Relaxed structures from a DFT study of gaseous LaCp2Br; name: bromobis(cyclopentadienyl)lanthanum

They can include metastable forms and fragments. An ion may have rearranged or come apart. Learned potentials proposed many of the starting structures.

The neutral form of LaCp2Br (1 Br, 10 C, 10 H and 1 La atoms, singlet), relaxed in ωB97X-D3(BJ):
22
pbc="F F F"
La -0.681 -0.5 -0.15
C -1.851 1.581 -1.58
C -1.894 1.995 -0.229
C -0.56 2.24 0.201
C 0.304 1.986 -0.892
C -0.491 1.568 -1.99
H -2.713 1.318 -2.195
H -2.797 2.118 0.372
H -0.258 2.605 1.185
H 1.389 2.105 -0.894
H -0.126 1.323 -2.99
C 1.246 -2.48 0.116
C 0.534 -2.511 1.337
C 0.814 -1.307 2.036
C 1.711 -0.539 1.25
C 1.973 -1.258 0.059
H 1.249 -3.268 -0.64
H -0.122 -3.315 1.674
H 0.441 -1.041 3.027
H 2.138 0.427 1.523
H 2.648 -0.948 -0.742
Br -2.952 -2.098 -0.478

The cation of LaCp2Br (1 Br, 10 C, 10 H and 1 La atoms, charge +1, doublet), relaxed in ωB97X-D3(BJ):
22
pbc="F F F"
La 0.378 0.931 0.119
C 2.723 -0.463 0.375
C 1.734 -1.437 0.102
C 1.271 -1.23 -1.227
C 1.988 -0.136 -1.778
C 2.877 0.345 -0.785
H 3.306 -0.38 1.296
H 1.422 -2.24 0.774
H 0.542 -1.845 -1.759
H 1.883 0.257 -2.79
H 3.592 1.162 -0.91
C -1.66 -0.228 1.843
C -2.085 1.093 1.702
C -2.561 1.244 0.365
C -2.323 -0.004 -0.352
C -1.789 -0.904 0.541
H -1.331 -0.709 2.769
H -2.164 1.839 2.495
H -3.087 2.111 -0.039
H -2.583 -0.183 -1.396
H -1.553 -1.952 0.351
Br -0.58 2.73 -1.697

The anion of LaCp2Br (1 Br, 10 C, 10 H and 1 La atoms, charge -1, doublet), relaxed in ωB97X-D3(BJ):
22
pbc="F F F"
La -0.472 -0.584 -0.573
C -1.87 1.652 -1.556
C -1.928 1.774 -0.146
C -0.622 2.063 0.322
C 0.241 2.124 -0.801
C -0.53 1.876 -1.967
H -2.71 1.404 -2.208
H -2.817 1.633 0.472
H -0.331 2.205 1.365
H 1.315 2.323 -0.775
H -0.159 1.864 -2.992
C 1.25 -2.66 0.326
C 0.443 -2.334 1.44
C 0.789 -1.025 1.865
C 1.828 -0.553 1.017
C 2.113 -1.564 0.065
H 1.205 -3.589 -0.247
H -0.344 -2.959 1.865
H 0.349 -0.486 2.706
H 2.319 0.419 1.088
H 2.86 -1.511 -0.728
Br -2.928 -2.073 -0.538

The neutral form of LaCpBr (1 Br, 5 C, 5 H and 1 La atoms, doublet), relaxed in ωB97X-D3(BJ):
12
pbc="F F F"
La -0.935 -1.522 0.802
C 0.245 -0.368 -1.416
C 1.187 -0.282 -0.366
C 0.683 0.626 0.594
C -0.571 1.093 0.141
C -0.839 0.48 -1.104
H 0.347 -0.969 -2.31
H 2.136 -0.797 -0.318
H 1.167 0.906 1.519
H -1.205 1.807 0.648
H -1.717 0.645 -1.714
Br -0.499 -1.619 3.523

The cation of LaCpBr (1 Br, 5 C, 5 H and 1 La atoms, charge +1, singlet), relaxed in ωB97X-D3(BJ):
12
pbc="F F F"
La -0.737 -1.421 1.092
C -0.025 1.046 0.401
C -1.027 0.688 -0.535
C -0.504 -0.324 -1.374
C 0.812 -0.605 -0.945
C 1.109 0.245 0.151
H -0.107 1.803 1.168
H -2.002 1.15 -0.628
H -1.012 -0.782 -2.212
H 1.495 -1.308 -1.406
H 2.044 0.289 0.692
Br -0.048 -0.781 3.598

The anion of LaCpBr (1 Br, 5 C, 5 H and 1 La atoms, charge -1, singlet), relaxed in ωB97X-D3(BJ):
12
pbc="F F F"
La -1.33 -1.273 0.79
C 0.338 -0.3 -1.21
C 1.092 -0.2 -0.018
C 0.516 0.81 0.783
C -0.591 1.341 0.084
C -0.7 0.657 -1.144
H 0.524 -0.981 -2.027
H 1.941 -0.814 0.249
H 0.856 1.118 1.762
H -1.253 2.117 0.441
H -1.463 0.816 -1.894
Br 0.07 -3.291 2.185
